We ran DFT-LDA on Pb4CdSTe4 in R-3m (+3% [1-100] uniaxial strain) and found that its cell volume per atom is 29.6 Å³ per atom.

When Mg6Hf2ZrIn3 in C2/m (at 4 GPa) is calculated with SCAN+rVV10, the density of states within about 0.4 eV of the Fermi energy is 0.414 states/eV per atom.

When LiLuC in F-43m is calculated with HSE, the calculated minimum direct band gap is 1.502 eV and the hole effective mass (harmonic mean over directions) is 0.771 m_0.

When PtCoO2 in R-3m is calculated with optB88-vdW (remark: doubtful: the average over energy may be far from the value at the Fermi level itself, and can even change the other way), the density of states within about 0.2 eV of the Fermi energy is 0.204 states/eV per atom.

We ran HSE on NiCu4Sn in F-43m and found that its heat of formation is 0.10 eV per atom.

We ran r²SCAN on C15 TaCo2 in Fd-3m and found that its lowest zone-centre optic mode frequency (negative when imaginary) is 124.4 cm⁻¹.

When TaFe2In in Fm-3m is calculated with GGA-PBEsol, the heat of formation is -0.07 eV per atom.

We ran HSE on LaIr3Pt2 in P6/mmm (lattice parameters set to LaIr3Ni2 values) and found that its calculated E_gap is 0.00 eV.

When TaCoRh in C2/m is calculated with HSE, the calculated E_gap is 0.00 eV.

We ran SevenNet-l3i5 (machine-learned potential) on ZrNiCuSi2 in I-4m2 (+1.2% [100] uniaxial strain) and found that its cell volume per atom is 14.2 Å³ per atom.

We ran SCAN+rVV10 on TiRhNi2 in I4/mmm (lattice parameters set to TiRhCu2 values) and found that its density of states within about 0.2 eV of the Fermi energy is 0.596 states/eV per atom, its average Fermi velocity is 2.826 10⁵ m/s, its spin polarisation near the Fermi level is -45.67 % and its highest spin magnetic moment among all atomic sites is 0.562 μB.

We ran SOGGA on TiSnS4 in P2221 and found that its cell volume per atom is 24.7 Å³ per atom.

We ran GGA-PBEsol on AgNi2VS4 in P-42m (uniaxial strain ∥ [110]: +2.4%, transverse dimensions constant) and found that its lowest zone-centre optic mode frequency (negative when imaginary) is 63.32 cm⁻¹.

When FrInO2 in I-42d (-1% uniaxial strain along [100]) is calculated with r²SCAN (remark: without LO-TO splitting), the maximum zone-center phonon frequency (no LO-TO splitting) is 690 cm⁻¹.

When SnO2 in Pnma is calculated with HSE, the calculated E_gap is 2.82 eV. In experiments on SnO2 (rutile, P42/mnm), the band gap is 3.7 eV (0 K).

When La4N3 in I4/mmm is calculated with SevenNet-0 (machine-learned potential), the heat of formation is -1.17 eV per atom.